When F on Se's site in 2H-WSe2 (P63/mmc) is calculated with DD-RSH-CAM, the distance from the F atom to its nearest neighbour, W (charge +1) is 2.21 Å, the displacement of the F atom from the lattice site (charge +1) is 0.50 Å, the distance from the F atom to its nearest neighbour, W (charge 0) is 2.14 Å, the displacement of the F atom from the lattice site (charge 0) is 0.51 Å, the distance from the F atom to its nearest neighbour, W (charge -1) is 2.12 Å and the displacement of the F atom from the lattice site (charge -1) is 0.61 Å.